Computed values

DFT (r2SCAN) gives a (010) slab of La₃Ru₂Cu₄ (C2/m, monoclinic) (6.3 Å thick film) a mean distance to the nearest neighbour of 2.471 Å, a distance between the film's outermost nuclei of 4.367 Å and a shortest distance between two atoms of 2.277 Å. DFT (r2SCAN) predicts that the point defect Zn_Au in LaYAuSi₃ (Fmmm, orthorhombic) (1/4 substitution) has a lattice constant a of 8.202 Å, a lattice constant b of 8.641 Å, a lattice constant c of 14.24 Å, a mean distance from the doped site to its 3 nearest neighbours of 2.354 Å and a change in volume per atom of -0.759 %. DFT (r2SCAN) predicts that La₂PTe (Pmmn, orthorhombic) has a density of states within about 0.4 eV of the Fermi level of 0.396 states/eV per atom, a shear modulus (Hill average) of 36.45 GPa, a Young's modulus (Hill average) of 92.08 GPa, a Poisson's ratio (Hill average) of 0.263, a longitudinal speed of sound in a polycrystal of 4.407 km/s and a transverse speed of sound in a polycrystal of 2.498 km/s. hybrid DFT (HSE06) gives a neutral H interstitial in VMo2NbSe8 (P-6m2) (36-atom cell, from the pure elements) (remark: doubtful: it includes the strain energy of another functional's geometry) a defect formation energy of 0.30 eV. DFT (PBEsol) gives a (101̄0) slab of Nb₂Co₃Al (P6₃/mmc, hexagonal) (4.2 Å thick film) a surface energy of 3.05 J/m². DFT (PBEsol) gives the point defect Fe_Ir in L12 VIr₃ (16.7% Fe-doped) a density of states within about 0.4 eV of the Fermi level of 0.744 states/eV per atom, a spin polarisation near the Fermi level of -21.72 %, a net spin moment of the cell of 0.931 μB and a largest spin moment on one atom of 1.291 μB. DFT (r2SCAN) gives Ag₂AsSe₃ (Imm2, orthorhombic) a lattice constant a of 4.593 Å, a lattice constant b of 12.05 Å, a lattice constant c of 5.612 Å, a density of 5.641 g/cm³, a mean distance to the nearest neighbour of 2.482 Å and a shortest distance between two atoms of 2.366 Å. DFT (r2SCAN) predicts that MnPtSe₄ (P2/m, monoclinic) (remark: doubtful: it includes the strain energy of another functional's geometry) has an energy of formation of -0.54 eV per atom. r2SCAN+rVV10 gives the point defect v_S[0] in ordered SnS₀.₅Se₀.₅ (R3m, rhombohedral) (28-atom supercell, referenced to the pure elements) a defect formation energy of 2.41 eV. vdW-DF-cx gives a (001) slab of SrRuPb₂O₆ (P2₁/c, monoclinic) (12.4 Å thick film) a net moment of 0.11 μB per atom. DFT (PBEsol) predicts that Pd₂AuCuSn₄ (P3̄m1, trigonal) (remark: without LO-TO splitting) has a top optical phonon of 221 cm⁻¹. DFT (r2SCAN) gives Ba₄SrSn₃O₁₂ (Im3̄m, cubic) a density of states within about 0.4 eV of the Fermi level of 0.771 states/eV per atom. hybrid DFT (HSE06) gives HfTaAl4 (F-43m) a density of states within about 0.4 eV of the Fermi level of 0.360 states/eV per atom. DFT (PBEsol) predicts that the point defect v_Pt[0] in Sc₃Ru₂Pt (P3̄m1, trigonal) (supercell of 36 atoms) has a density of states within about 0.4 eV of the Fermi level of 0.506 states/eV per atom. SOGGA gives Al substituting for Sn in Hf2SnSSe5 (P3m1) (1 in 4) (remark: doubtful: it includes the strain energy of another functional's geometry) a substitution energy of -0.53 eV. DFT (PBEsol) gives a (10-10) film of GdPdSb (about 8 Å thick, with Pt for the outermost Pd) a net moment of 2.38 μB per atom. DFT (PBEsol) predicts that the (110) surface of CoNi2Zn (P4/mmm) (7.1 Å film) has a surface energy of 2.27 J/m². DFT (PBEsol) gives HgZn2SSe2 (P1) (remark: doubtful: it relaxed to a cell whose proportions differ from the given one's by over 8%) a bulk modulus of 64 GPa. DFT (PBEsol) gives the point defect Sn_V in Sr₂VN₃ (C2/c, monoclinic) (1/4 substitution) a net spin moment of the cell of 0.987 μB and a largest spin moment on one atom of 0.144 μB. DFT (r2SCAN) predicts that Ir5Rh4Co (P4/mmm) (remark: doubtful; without LO-TO splitting) has a top optical phonon of 250 cm⁻¹. PBEsol+SOC gives a (001) slab of MnP-type iron arsenide (Pnma, orthorhombic) (5.9 Å thick film) (remark: not the ground state) a work function of 4.92 eV. DFT (r2SCAN) gives the point defect v_Hf[0] in HfZrCS (P3̄m1, trigonal) (supercell of 32 atoms) a mean outward shift of the defect site's first shell of neighbours of 0.112 Å and a largest shift of a host atom of 0.112 Å. DFT-LDA predicts that a (001) slab of FeCo₄Ni₇ (P1̄, triclinic) (6.0 Å thick film) has a density of states within about 0.2 eV of the Fermi level of 1.165 states/eV per atom, a spin polarisation near the Fermi level of -79.97 % and a largest spin moment on one atom of 2.746 μB. DFT (r2SCAN) gives the point defect Be_Sn in L12 Pt₃Sn (Pm3̄m, cubic) (1/8 substitution) a substitution energy of 0.52 eV. HSE06+D3(BJ) gives a sheet of Ta2Se (P4/nmm) (2 layers) a work function of 3.60 eV. hybrid DFT (HSE06) predicts that Sb substituting for Si (site 3 of 5) in Si5C (P2/m) (1 in 20) has a substitution energy of 0.91 eV. hybrid DFT (HSE06) gives the point defect v_Sb[0] (site 2 of 2) in Sr₈BiSb₅ (I4̄, tetragonal) (28-atom supercell, referenced to the pure elements) (remark: doubtful: it includes the strain energy of another functional's geometry) a defect formation energy of 0.12 eV. PBEsol+DMFT predicts that Sc₂MnTeO₈ (Cmmm, orthorhombic) has a largest lasting moment of a d shell in the paramagnet of 2.996 μB and a largest instantaneous moment of a d shell of 3.189 μB. HSE06+D3(BJ) predicts that the point defect Sn_Te (next to 1 Ti and 2 Zr) in ordered Zr₀.₅Ti₀.₅Te₂ (P2/m, monoclinic) (1/16 substitution) has a density of states within about 0.4 eV of the Fermi level of 0.392 states/eV per atom. hybrid DFT (HSE06) gives the point defect C_N in Sr₂RhPtN (P4/mmm, tetragonal) (1/6 substitution) a substitution energy of 1.59 eV. mBEEF predicts that a nanosheet of TaSe₂H (R3m, rhombohedral) (1 monolayer) has an ionization potential of 6.56 eV. DFT (PBEsol) predicts that a (0001) slab of V₂Ru (P3̄m1, trigonal) (13.3 Å thick film) has a surface energy of 3.08 J/m².